Calculated properties

With r2SCAN with HSE06 band edges, we obtain for interstitial Ta in C-type Sc<sub>2</sub>O<sub>3</sub> (in the growth environment that most promotes this defect) a formation energy with Fermi level at valence band top (charge -1) of 11.07 eV.

Calculations on Li substituting for Zn in tetragonal silver zinc gallium oxide AgZn<sub>2</sub>GaO<sub>4</sub> [I-42m] with HSE06 (remark: further charges may be stable) yield a transition level above valence band (0/-1) of 0.70 eV and a transition level below conduction band (0/-1) of 0.95 eV.

Calculations on an orthorhombic nickel germanide Ni<sub>7</sub>Ge<sub>4</sub>(141) slab [Imm2] (top layer NiGe, then NiGe and 4 Ni) with r²SCAN yield a work function of 4.9 eV.

With r²SCAN, we obtain for an orthorhombic strontium rhodium oxide SrRh<sub>2</sub>O<sub>4</sub>(001) slab [Pmmn] (top layer a half-occupied layer of O, then a half-occupied layer of Rh, Sr, a half-occupied layer of O and 4 O, from the bulk band edges) an ionization potential of 5.3 eV.

Calculations on the (010) surface of Sm(SeO3)Cl [Pnma] (ending in O over SmSeOCl, from the bulk band edges) with HSE06 (remark: 4f levels left out) yield an electron affinity of 2.3 eV.

Calculations on a Be-site vacancy in tetragonal BeZnSi<sub>2</sub>N<sub>4</sub> [I-4] with HSE06 yield a transition level above valence band (+2/+1) of 0.23 eV, a transition level below conduction band (+2/+1) of 4.55 eV, a transition level above valence band (+1/0) of 0.99 eV, a transition level below conduction band (+1/0) of 3.80 eV, a transition level above valence band (0/-1) of 1.00 eV and a transition level below conduction band (0/-1) of 3.78 eV.

Calculations on a vacancy of Zn next to interstitial H in zinc-blende ZnSe [F-43m] with HSE06 (remark: the host may rearrange around v_Zn–H_i(+1); the host may rearrange around v_Zn(+1)) yield a binding energy (positive if they attract) (Fermi level at the valence band's top) of 1.13 eV.

With r²SCAN, we obtain for a neutral O vacancy in SrBi2Ta2O9 [I4/mmm] (site 4d at 0 0.5 0.25, O-rich) a defect formation energy of 4.3 eV.

With r2SCAN+rVV10, we obtain for a monoclinic C<sub>10</sub>H<sub>12</sub>Br<sub>4</sub>N<sub>2</sub>Pb(110) slab [C2/m] (top layer PbBr<sub>2</sub>, then 2 H) an outer atoms move out from slab middle (Pb) of -0.20 Å.

Calculations on a rhombohedral barium manganese platinum oxide Ba<sub>3</sub>Mn<sub>2</sub>PtO<sub>9</sub>(10-11) slab [R-3m] (top layer BaO, then Ba, from the bulk band edges) with r2SCAN+U yield an electron affinity of 1.7 eV.

Calculations on Te vacancy in Cu2In2TeS3 [C2] (in the growth that favours it most) with r2SCAN with HSE06 band edges yield a formation energy with Fermi level at valence band top (charge +2) of 0.98 eV, a formation energy with Fermi level at valence band top (charge +1) of 1.85 eV, a formation energy with Fermi level at valence band top (charge 0) of 1.01 eV, a formation energy with Fermi level at valence band top (charge -1) of 2.41 eV and a formation energy with Fermi level at valence band top (charge -2) of 3.94 eV.

Calculations on tetragonal Cr-Fe-Rh compound CrFe<sub>2</sub>Rh [I4/mmm] with r²SCAN yield a magnetisation of 0.63 T and a spin polarisation at Fermi level of -59 %.